Relaxed structures from a DFT study of an As vacancy near the interface of Al2O3 on In-terminated InAs(001)

They can include metastable forms and reference structures, such as a clean host or a free molecule. Learned potentials proposed many of the starting structures, and made any amorphous part.

A periodic cell (Al62As39H2In48O104, charge +2, net moment 1 μB), relaxed in HSE06:
255
Lattice="12.2171 0 0 0 12.2171 0 -0.1269 -0.2775 28.9809" pbc="T T T"
In 3.316 5.481 0.029
O 10.171 10.027 0.014
In 2.722 0.212 0.319
In 6.332 8.78 0.526
In 11.958 9.025 0.542
In 6.175 3.062 0.636
In 8.954 6.166 0.595
In 9.291 11.829 0.646
As 1.394 4.233 1.448
As 4.453 7.363 1.656
As 1.462 10.622 1.78
As 10.741 1.388 1.893
As 4.413 1.537 1.867
As 7.431 10.643 1.999
As 10.614 7.457 2.13
As 7.541 4.632 2.169
In 0.074 5.836 3.241
In 2.994 9.007 3.204
In 2.849 3.042 3.333
In 5.907 -0.023 3.421
In 9.154 2.969 3.374
In 0.028 12.114 3.441
In 5.884 6.088 3.513
In 9.04 9.093 3.451
As 1.482 7.491 4.794
As 7.545 1.461 4.874
As 10.693 4.472 4.893
As 4.445 10.542 4.851
As 10.616 10.631 4.924
As 1.469 1.475 4.966
As 4.37 4.499 4.953
As 7.478 7.603 4.971
In 9.081 6.022 6.337
In 12.144 9.014 6.336
In 5.996 2.98 6.382
In 3.004 12.111 6.396
In 9.052 12.151 6.42
In 12.113 2.958 6.475
In 2.92 6.069 6.476
In 5.964 9.113 6.477
As 7.489 4.56 7.889
As 10.555 7.563 7.907
As 1.492 10.535 7.871
As 4.524 1.422 7.953
As 10.535 1.474 7.984
As 1.385 4.533 7.997
As 4.461 7.571 8.022
As 7.503 10.649 7.979
In 12.159 12.078 9.286
In 2.974 2.985 9.404
In 8.965 3.061 9.432
In 8.981 9.048 9.442
In 5.989 6.026 9.511
In 12.041 6.064 9.472
In 2.982 9.124 9.546
In 6.021 -0.066 9.55
As 10.649 10.578 10.834
As 1.402 1.427 10.86
As 4.452 4.448 11.028
As 10.435 4.599 11.026
As 1.361 7.586 10.981
As 7.524 1.544 11.076
As 7.467 7.566 11.072
As 4.501 10.653 11.132
In 9.674 0.415 12.067
In 11.927 2.851 12.291
In 2.806 5.959 12.435
In 2.844 -0.022 12.491
In 12.077 9.117 12.5
In 5.959 3.019 12.669
In 8.956 6.082 12.67
In 5.976 9.061 12.685
H 7.147 9.843 13.83
As 1.207 4.399 13.934
As 4.235 7.519 13.983
As 1.225 10.82 14.019
As 10.509 7.712 14.095
As 4.24 1.496 14.168
As 7.359 4.569 14.296
As 9.762 0.26 14.632
In 9.315 9.872 15.175
In 8.425 2.412 15.354
In 2.812 9.311 15.385
In -0.03 6.038 15.545
In 2.941 3.32 15.588
In 5.553 6.077 15.798
In 5.232 -0.052 16.028
In 11.937 11.877 16.001
O 4.658 10.126 16.119
O 6.882 1.246 16.153
O 11.186 9.919 16.347
O 6.711 7.848 16.474
O 3.925 4.874 16.555
O 10.919 5.234 16.821
O 1.523 6.68 16.927
Al 5.288 8.755 17.087
O 8.35 9.94 17.146
O 1.366 0.004 17.271
O 8.981 2.606 17.326
O 4.292 7.329 17.26
O 2.303 2.566 17.429
O 1.825 9.495 17.402
O 9.65 7.772 17.513
O 11.469 1.392 17.633
Al 7.936 8.252 17.647
Al 3.114 6.03 17.716
Al 9.714 5.981 17.739
O 8.124 5.26 17.802
Al 10.791 9.134 17.843
Al 7.097 1.26 17.901
O 5.765 0.113 18.122
Al 0.941 1.551 18.055
Al 1.345 7.976 18.1
O 8.569 0.423 18.448
Al 1.878 10.98 18.385
Al 8.232 3.692 18.499
O 5.829 9.576 18.529
Al 8.717 10.938 18.546
Al 9.979 1.659 18.591
O 6.722 2.766 18.746
O 10.446 10.601 18.797
O 12.022 8.383 18.899
O 2.595 4.793 19.044
O 3.415 11.184 19.003
Al 2.855 3.051 19.074
Al 5.082 11.075 19.104
O 2.533 7.316 19.197
O 7.499 7.659 19.244
O 5.49 5.091 19.444
O 10.005 5.903 19.469
O 1.544 2 19.702
O 9.211 2.922 19.773
O 0.806 11.408 19.841
Al 6.37 6.453 19.903
O 8.085 10.107 19.908
O 4.228 2.578 20.109
O 11.615 3.391 20.104
Al 5.779 3.511 20.064
Al 11.239 11.426 20.147
O 10.642 0.851 20.186
Al 6.59 9.083 20.219
O 0.255 6.162 20.313
Al 11.162 4.989 20.423
O 5.283 7.784 20.363
Al 1.906 5.55 20.51
Al 3.573 7.835 20.518
Al 11.655 7.769 20.583
O 5.587 10.637 20.796
Al 9.113 6.55 20.881
O 9.908 8.112 20.963
Al 10.093 2.263 21.223
Al 0.605 2.698 21.179
O 7.489 6.058 21.237
Al 1.656 -0.174 21.348
O 2.999 9.324 21.252
Al 8.95 9.689 21.434
O 3.066 6.456 21.487
O 10.635 10.48 21.516
O 3.409 -0.039 21.588
O 5.983 1.03 21.619
Al 4.26 1.562 21.65
O 6.729 3.559 21.562
O 1.591 4.156 21.643
O 10.205 5.467 21.841
O 7.39 8.771 21.944
O 0.308 8.221 21.988
Al 4.133 10.518 21.985
O 1.06 1.244 22.132
O 8.316 11.164 22.298
Al 6.632 11.708 22.274
O 8.843 1.687 22.365
O 0.895 10.849 22.406
O 11.348 2.678 22.455
Al 1.691 9.262 22.509
Al 7.111 2.142 22.574
Al 7.077 5.14 22.714
O 3.93 2.626 22.946
O 5.27 5.147 22.958
Al 4.011 6.38 22.962
O 4.827 7.891 23.118
Al 11.483 10.713 23.076
O 5.418 10.881 23.199
Al 9.029 0.169 23.442
Al 1.421 4.556 23.404
Al 6.532 8.137 23.394
O 10.909 0.149 23.493
O 8.524 4.431 23.49
O 0.065 5.619 23.523
Al 0.015 1.522 23.586
Al 10.367 5.194 23.636
O 3.067 10.348 23.605
O 7.196 0.574 23.762
Al 0.032 7.473 23.837
Al 4.843 3.708 23.906
O 1.81 8.199 23.868
O 2.812 5.538 24.039
O 7.215 6.604 23.98
O 6.453 2.886 24.148
O 11.553 9.363 24.188
O 1.026 3.075 24.26
O 10.422 6.872 24.301
Al 4.307 11.286 24.461
O 8.955 11.319 24.939
O 4.543 0.668 25.036
O 6.588 9.058 24.977
Al 8.341 3.622 25.062
Al 2.7 9.158 25.087
O 0.72 0.822 25.214
O 10.129 4.118 25.219
Al 6.54 1.273 25.323
O 4.546 4.53 25.517
Al 7.515 10.443 25.544
Al 3.412 5.928 25.715
O 0.364 7.525 25.711
Al 7.346 6.404 25.782
O 3.612 7.728 25.76
O 4.23 10.144 25.803
O 8.221 2.004 25.857
Al 1.336 2.406 25.857
Al 12.009 9.282 25.928
O 1.464 10.124 26.034
O 7.303 4.621 26.141
Al 10.473 6.945 26.052
Al 5.235 8.418 26.203
O 6.481 11.723 26.208
O 11.41 10.933 26.429
Al 0.725 11.757 26.44
O 8.772 7.107 26.514
Al 4.145 1.389 26.601
O 5.676 2.26 26.648
O 5.876 6.853 26.574
Al 9.723 11.187 26.554
O 2.806 2.375 26.68
Al 10.947 4.011 26.77
Al 5.701 4.053 26.758
O 8.461 9.965 26.934
O 0.218 3.108 26.986
O 11.408 5.695 27.012
O 10.751 8.461 26.962
O 2.314 5.661 27.069
Al 5.144 10.98 27.119
Al 0.762 6.585 27.18
Al 8.737 1.818 27.584
O 4.086 -0.014 27.741
O 9.479 0.221 27.711
O 5.541 9.402 27.734
Al 9.124 8.586 27.792
O 10.095 2.909 27.855
O 0.992 0.38 27.996
H 9.169 5.031 28.155
O 5.029 4.266 28.379
O 0.929 7.55 28.569
O 7.547 1.725 28.81
In 11.958 2.09 28.797
O 8.034 7.759 28.956

A periodic cell (Al62As39H2In48O104, charge +1), relaxed in HSE06:
255
Lattice="12.2171 0 0 0 12.2171 0 -0.1269 -0.2775 28.9809" pbc="T T T"
In 3.324 5.493 0.038
O 10.189 10.036 0.003
In 2.727 0.22 0.324
In 6.346 8.793 0.531
In 8.972 6.179 0.608
In 11.97 9.035 0.56
In 6.182 3.078 0.652
In 9.313 11.833 0.655
As 1.404 4.245 1.453
As 4.467 7.377 1.657
As 1.475 10.634 1.789
As 10.758 1.402 1.892
As 4.42 1.547 1.869
As 7.444 10.657 1.999
As 10.625 7.473 2.146
As 7.557 4.648 2.175
In 3.018 9.025 3.216
In 2.864 3.056 3.344
In 0.089 5.852 3.258
In 5.927 -0.004 3.429
In 9.176 2.99 3.386
In 5.902 6.109 3.521
In 9.051 9.115 3.47
In 0.048 12.138 3.453
As 1.502 7.513 4.793
As 7.577 1.475 4.871
As 10.711 4.49 4.907
As 4.468 10.561 4.856
As 10.631 10.662 4.924
As 1.488 1.494 4.979
As 4.392 4.514 4.951
As 7.492 7.622 4.981
In 12.168 9.051 6.335
In 9.082 -0.036 6.448
In 6.034 3.001 6.378
In 9.102 6.05 6.362
In 3.035 12.133 6.415
In 12.126 2.972 6.502
In 2.938 6.085 6.476
In 5.99 9.14 6.495
As 4.584 1.436 7.941
As 7.515 4.573 7.896
As 10.573 7.621 7.898
As 1.515 10.556 7.875
As 10.558 1.493 8.016
As 1.411 4.558 7.991
As 4.479 7.59 8.017
As 7.526 10.676 7.991
In -0.018 12.093 9.328
In 3.026 2.999 9.374
In 12.057 6.112 9.448
In 8.977 3.085 9.48
In 6.012 6.048 9.51
In 9.029 9.111 9.479
In 6.076 -0.023 9.589
In 3.006 9.142 9.551
As 1.46 1.495 10.822
As 10.642 10.665 10.892
As 4.469 4.473 11.02
As 10.504 4.646 10.986
As 1.379 7.608 10.978
As 7.599 1.523 11.131
As 7.493 7.588 11.064
As 4.527 10.67 11.132
In 9.914 0.631 12.182
In 11.829 2.752 12.265
In 2.77 5.928 12.432
In 2.84 0.006 12.452
In 12.07 9.138 12.48
In 5.982 3.01 12.628
In 8.986 6.063 12.626
In 5.978 9.049 12.68
As 1.166 4.349 13.897
H 7.137 9.782 13.869
As 4.213 7.51 13.965
As 1.224 10.841 13.998
As 4.243 1.497 14.147
As 10.524 7.682 14.074
As 7.374 4.557 14.275
As 9.649 0.135 14.698
In 9.281 9.789 15.171
In 8.404 2.371 15.336
In 2.803 9.321 15.36
In -0.036 5.998 15.524
In 2.914 3.305 15.559
In 5.535 6.058 15.761
In 5.208 -0.058 16.014
In 11.879 11.843 15.971
O 4.648 10.113 16.121
O 6.832 1.26 16.154
O 11.184 9.86 16.337
O 3.912 4.855 16.536
O 6.693 7.817 16.48
O 10.932 5.202 16.832
O 1.51 6.66 16.924
Al 5.272 8.734 17.084
O 8.337 9.886 17.166
O 1.306 -0.013 17.262
O 8.928 2.578 17.324
O 4.274 7.31 17.262
O 2.294 2.543 17.417
O 1.827 9.482 17.401
O 9.644 7.733 17.511
O 11.441 1.424 17.643
Al 7.929 8.201 17.645
Al 9.722 5.947 17.74
Al 3.099 6.008 17.691
O 8.122 5.249 17.815
Al 10.773 9.108 17.836
Al 7.081 1.252 17.894
Al 0.913 1.546 18.036
O 5.755 0.094 18.117
Al 1.335 7.964 18.087
O 8.546 0.4 18.446
Al 1.854 10.974 18.369
Al 8.205 3.675 18.497
O 5.79 9.555 18.537
Al 8.697 10.914 18.537
Al 9.948 1.644 18.584
O 6.697 2.751 18.757
O 10.43 10.581 18.791
O 12.013 8.369 18.896
O 2.588 4.779 19.032
O 3.387 11.205 19
Al 2.84 3.034 19.059
Al 5.056 11.065 19.094
O 2.507 7.3 19.206
O 7.488 7.647 19.255
O 5.477 5.081 19.457
O 10.002 5.895 19.474
O 1.519 2 19.691
O 9.191 2.909 19.767
O 0.789 11.396 19.839
Al 6.357 6.443 19.912
O 8.066 10.104 19.914
O 4.207 2.569 20.112
O 11.58 3.38 20.136
Al 5.762 3.499 20.07
Al 11.221 11.416 20.134
O 10.621 0.837 20.184
Al 6.574 9.078 20.214
O 0.247 6.151 20.32
Al 11.152 4.987 20.436
O 5.273 7.773 20.377
Al 1.905 5.551 20.493
Al 3.56 7.827 20.51
Al 11.646 7.762 20.577
O 5.571 10.635 20.791
Al 9.1 6.549 20.874
O 9.898 8.109 20.959
Al 10.096 2.263 21.213
Al 0.601 2.693 21.18
O 7.481 6.051 21.242
O 2.995 9.318 21.249
Al 1.645 -0.181 21.334
Al 8.939 9.685 21.43
O 3.061 6.449 21.487
O 10.626 10.474 21.512
O 3.398 -0.043 21.59
O 5.974 1.027 21.622
O 6.718 3.554 21.567
O 1.586 4.154 21.635
Al 4.249 1.557 21.651
O 10.193 5.473 21.848
O 7.379 8.767 21.946
O 0.298 8.217 21.984
Al 4.126 10.516 21.982
O 1.058 1.237 22.127
O 8.309 11.158 22.301
Al 6.626 11.703 22.267
O 8.841 1.685 22.362
O 0.891 10.844 22.402
O 11.342 2.667 22.468
Al 1.683 9.256 22.5
Al 7.108 2.136 22.573
Al 7.072 5.132 22.716
O 3.923 2.623 22.949
O 5.265 5.143 22.961
Al 4.006 6.377 22.961
O 4.822 7.886 23.133
Al 11.478 10.707 23.068
O 5.414 10.877 23.196
Al 9.027 0.167 23.437
Al 1.419 4.554 23.397
Al 6.528 8.133 23.396
O 10.907 0.141 23.491
O 8.519 4.426 23.493
O 0.062 5.616 23.522
Al 0.013 1.514 23.584
Al 10.362 5.195 23.637
O 3.063 10.344 23.605
O 7.193 0.572 23.76
Al 0.03 7.47 23.835
Al 4.838 3.703 23.908
O 1.808 8.195 23.859
O 2.809 5.535 24.04
O 7.211 6.6 23.982
O 6.449 2.883 24.148
O 11.552 9.361 24.184
O 1.029 3.073 24.255
O 10.422 6.872 24.301
Al 4.303 11.282 24.459
O 8.953 11.322 24.941
O 4.538 0.663 25.033
O 6.589 9.058 24.977
Al 8.34 3.622 25.066
Al 2.696 9.154 25.08
O 0.719 0.821 25.211
O 10.125 4.124 25.223
Al 6.539 1.272 25.32
O 4.544 4.528 25.519
Al 7.515 10.443 25.545
Al 3.412 5.928 25.716
O 0.37 7.528 25.706
Al 7.341 6.402 25.783
O 3.606 7.729 25.761
O 4.23 10.141 25.802
O 8.221 2.004 25.856
Al 1.336 2.406 25.852
Al 12.008 9.282 25.924
O 1.463 10.125 26.028
O 7.3 4.62 26.145
Al 10.467 6.944 26.051
Al 5.231 8.419 26.202
O 6.479 11.723 26.206
O 11.41 10.935 26.426
Al 0.726 11.758 26.439
O 8.767 7.106 26.511
Al 4.144 1.385 26.599
O 5.673 2.257 26.642
O 5.869 6.851 26.569
Al 9.723 11.189 26.556
O 2.808 2.375 26.673
Al 5.699 4.049 26.76
Al 10.95 4.015 26.77
O 10.747 8.462 26.949
O 8.461 9.967 26.935
O 0.221 3.112 26.981
O 11.413 5.7 27.009
O 2.315 5.666 27.072
Al 5.144 10.979 27.118
Al 0.765 6.592 27.177
Al 8.739 1.822 27.586
O 4.086 -0.016 27.739
O 9.478 0.223 27.713
O 5.544 9.401 27.732
Al 9.132 8.591 27.792
O 10.098 2.912 27.852
O 1 0.383 27.991
H 9.202 5.052 28.165
O 5.031 4.269 28.38
O 0.928 7.567 28.559
O 7.543 1.744 28.803
In 11.972 2.101 28.8
O 8.045 7.767 28.956

A periodic cell (Al62As39H2In48O104, net moment 1 μB), relaxed in HSE06:
255
Lattice="12.2171 0 0 0 12.2171 0 -0.1269 -0.2775 28.9809" pbc="T T T"
In 3.321 5.493 0.036
O 10.188 10.031 0.008
In 2.729 0.216 0.325
In 6.341 8.794 0.527
In 8.967 6.176 0.599
In 11.971 9.03 0.563
In 6.178 3.077 0.654
In 9.314 11.829 0.657
As 1.405 4.239 1.452
As 4.467 7.373 1.653
As 1.478 10.628 1.788
As 10.761 1.396 1.892
As 4.421 1.54 1.869
As 7.442 10.652 1.998
As 10.624 7.461 2.139
As 7.559 4.645 2.171
In 3.017 9.017 3.221
In 2.861 3.045 3.348
In 0.081 5.838 3.265
In 5.923 -0.014 3.436
In 9.174 2.98 3.387
In 5.901 6.103 3.521
In 9.048 9.1 3.468
In 0.047 12.126 3.455
As 1.5 7.498 4.788
As 7.577 1.464 4.868
As 4.393 4.503 4.943
As 10.709 4.472 4.911
As 4.468 10.548 4.859
As 10.629 10.645 4.915
As 1.488 1.479 4.977
As 7.493 7.608 4.981
In 12.159 9.03 6.337
In 9.082 -0.054 6.447
In 6.032 2.99 6.381
In 9.095 6.03 6.374
In 3.03 12.116 6.426
In 12.123 2.948 6.51
In 2.937 6.068 6.476
In 5.993 9.127 6.503
As 4.588 1.42 7.937
As 7.515 4.546 7.903
As 10.566 7.604 7.898
As 1.498 10.539 7.868
As 10.558 1.462 8.016
As 1.412 4.538 7.982
As 4.483 7.567 8.008
As 7.531 10.665 7.989
In 3.031 2.985 9.377
In 12.043 6.076 9.446
In -0.035 12.058 9.355
In 8.973 3.042 9.492
In 6.013 6.029 9.521
In 2.989 9.112 9.533
In 9.028 9.099 9.493
In 6.087 -0.029 9.598
As 1.452 1.482 10.806
As 10.636 10.632 10.928
As 4.472 4.453 11.022
As 10.496 4.606 10.977
As 1.38 7.564 10.956
As 7.49 7.579 11.059
As 4.508 10.653 11.084
As 7.609 1.494 11.16
In 9.915 0.585 12.279
In 11.807 2.703 12.277
In 2.851 0.002 12.425
In 2.749 5.886 12.442
In 12.072 9.067 12.484
In 5.999 3.008 12.649
In 8.985 6.04 12.62
In 5.933 9.037 12.654
H 7.031 9.82 13.828
As 1.166 4.288 13.903
As 4.171 7.509 13.948
As 1.252 10.802 13.95
As 4.26 1.472 14.129
As 10.565 7.589 14.079
As 7.351 4.608 14.281
As 9.603 0.11 14.803
In 9.296 9.727 15.116
In 8.486 2.446 15.299
In 2.812 9.322 15.363
In -0.023 5.95 15.53
In 2.936 3.276 15.554
In 5.508 6.074 15.721
In 11.905 11.775 15.882
In 5.292 -0.07 15.972
O 6.862 1.301 16.09
O 4.66 10.112 16.113
O 11.222 9.802 16.315
O 3.896 4.855 16.524
O 6.687 7.818 16.485
O 10.957 5.165 16.869
O 1.509 6.665 16.927
Al 5.272 8.737 17.085
O 8.373 9.857 17.184
O 1.235 -0.006 17.264
O 4.263 7.317 17.264
O 2.301 2.532 17.417
O 8.832 2.552 17.356
O 1.858 9.5 17.422
O 9.656 7.706 17.504
Al 7.944 8.178 17.63
O 11.419 1.548 17.679
Al 3.091 6.006 17.674
Al 7.15 1.3 17.829
O 8.134 5.258 17.848
Al 9.744 5.931 17.753
Al 10.761 9.107 17.819
Al 0.882 1.574 18.025
O 5.828 0.1 18.07
Al 1.334 7.979 18.081
Al 1.861 11.009 18.364
O 8.565 0.398 18.459
Al 8.177 3.686 18.529
O 5.762 9.568 18.543
Al 8.705 10.914 18.53
Al 9.935 1.659 18.602
O 6.674 2.751 18.768
O 10.441 10.582 18.785
O 12.009 8.373 18.89
O 2.587 4.783 19.028
O 3.4 11.301 18.97
Al 2.833 3.035 19.055
Al 5.07 11.113 19.061
O 2.491 7.303 19.217
O 7.486 7.664 19.252
O 5.475 5.092 19.476
O 10.017 5.92 19.491
O 1.5 2.024 19.692
O 9.179 2.923 19.786
O 0.797 11.404 19.847
Al 6.358 6.457 19.909
O 8.063 10.123 19.917
O 4.193 2.58 20.125
Al 5.751 3.503 20.075
Al 11.223 11.428 20.124
O 10.625 0.848 20.207
O 11.553 3.39 20.19
Al 6.569 9.1 20.198
O 0.25 6.16 20.336
O 5.275 7.787 20.385
Al 11.152 5.006 20.46
Al 1.912 5.569 20.484
Al 3.561 7.838 20.499
Al 11.645 7.775 20.567
O 5.57 10.67 20.777
Al 9.099 6.569 20.878
O 9.898 8.126 20.966
Al 10.109 2.286 21.222
Al 0.607 2.707 21.189
O 7.481 6.065 21.243
O 2.998 9.333 21.238
Al 1.64 -0.168 21.337
Al 8.938 9.7 21.424
O 3.068 6.463 21.487
O 10.628 10.487 21.509
O 3.392 -0.03 21.598
O 5.969 1.042 21.63
O 6.714 3.565 21.574
O 1.592 4.169 21.637
Al 4.243 1.569 21.658
O 10.185 5.493 21.863
O 7.374 8.784 21.944
O 0.295 8.231 21.979
Al 4.128 10.535 21.965
O 1.059 1.25 22.136
O 8.311 11.171 22.302
Al 6.625 11.711 22.251
O 8.845 1.701 22.371
O 0.894 10.855 22.411
O 11.341 2.681 22.505
Al 1.686 9.265 22.492
Al 7.11 2.145 22.574
Al 7.074 5.14 22.711
O 3.922 2.631 22.961
O 5.269 5.153 22.969
Al 4.01 6.386 22.959
Al 11.478 10.713 23.063
O 4.822 7.893 23.151
O 5.415 10.884 23.186
Al 9.029 0.178 23.434
Al 1.423 4.566 23.396
Al 6.53 8.144 23.391
O 10.909 0.145 23.499
O 8.517 4.434 23.499
O 0.063 5.624 23.526
Al 0.013 1.522 23.592
Al 10.362 5.199 23.642
O 3.066 10.348 23.6
O 7.194 0.578 23.761
Al 0.027 7.48 23.829
Al 4.842 3.712 23.91
O 1.805 8.204 23.854
O 2.813 5.549 24.04
O 7.217 6.612 23.98
O 6.451 2.889 24.155
O 11.548 9.367 24.184
O 1.046 3.087 24.264
O 10.422 6.879 24.305
Al 4.306 11.286 24.449
O 8.955 11.331 24.941
O 4.536 0.663 25.035
O 6.592 9.068 24.975
Al 8.337 3.627 25.067
Al 2.696 9.162 25.072
O 0.719 0.833 25.219
O 10.122 4.132 25.231
Al 6.542 1.277 25.32
O 4.542 4.532 25.523
Al 7.518 10.451 25.541
Al 3.414 5.937 25.714
O 0.371 7.536 25.705
Al 7.343 6.408 25.778
O 3.6 7.738 25.765
O 4.233 10.147 25.795
O 8.223 2.009 25.86
Al 1.341 2.418 25.858
Al 12.008 9.288 25.922
O 1.464 10.133 26.024
O 7.297 4.626 26.146
Al 10.47 6.949 26.052
Al 5.229 8.427 26.193
O 6.483 11.73 26.207
O 11.411 10.94 26.43
Al 0.728 11.764 26.44
O 8.769 7.107 26.513
Al 4.144 1.386 26.6
O 5.673 2.259 26.643
O 5.868 6.859 26.56
Al 9.724 11.195 26.554
O 2.808 2.374 26.688
Al 10.948 4.02 26.777
Al 5.698 4.05 26.761
O 10.748 8.467 26.949
O 8.464 9.969 26.931
O 0.222 3.12 26.986
O 11.415 5.705 27.011
O 2.316 5.669 27.069
Al 5.145 10.983 27.112
Al 0.768 6.597 27.174
Al 8.741 1.825 27.588
O 4.088 -0.016 27.738
O 9.472 0.223 27.715
O 5.543 9.405 27.727
Al 9.131 8.594 27.792
O 10.102 2.911 27.857
O 1.002 0.382 27.994
H 9.195 5.058 28.149
O 5.031 4.27 28.38
O 0.933 7.569 28.558
O 7.542 1.751 28.802
In 11.98 2.104 28.806
O 8.04 7.768 28.952
